- a free-standing (010) film of 6 cation layers cut from polar orthorhombic (Pca21) ZrO2, polar axis c, with 2 × (O replaced by 2 F) on each face per 27 Å² cell: r²SCAN+rVV10 (remark: the same calculation in HSE06 missed its lab check; it may have no barrier to the lower form; only metastable; the k-mesh can miss a band edge) ionisation energy (from the bulk band edge, face with the higher vacuum level) 9.74 eV, ionisation energy (from the bulk band edge, face with the lower vacuum level) 7.93 eV
- free-standing Hf<sub>0.5</sub>Zr<sub>0.5</sub>O<sub>2</sub> slab (parent phase: monoclinic P21/c, orientation: (001), cation layers: 6), alternating planes of hafnium and zirconium, oxygen atoms added as peroxide, 1 on each face per 27 Å² cell: one-shot HSE06 on r²SCAN+rVV10 orbitals and geometries (remark: this method missed its lab check; the k-mesh can miss a band edge) ionisation energy (from the bulk band edge, face with the higher vacuum level) 8.61 eV, ionisation energy (from the bulk band edge, face with the lower vacuum level) 8.27 eV